Formula; Space group; Case; Method; Result
orthorhombic TiTaAgAl₃; Amm2; (0 1 0) facet, 8.0 Å film; DFT (PBE); electron work function 4.05 eV
wurtzite SiGe; -; (10-10) facet, 10.2 Å film, hydrogen-capped; optB88-vdW; calculated minimum direct band gap 1.002 eV
NaHS; P21/m; (001) surface, 11.6 Å film; DFT-LDA; surface energy 0.27 J/m2
tetragonal BaYCu₂O₅; P4/mmm; Li_Cu defect, 1 in 8; SCAN; average DOS within approximately ±0.4 eV of the Fermi level 0.413 states/eV per atom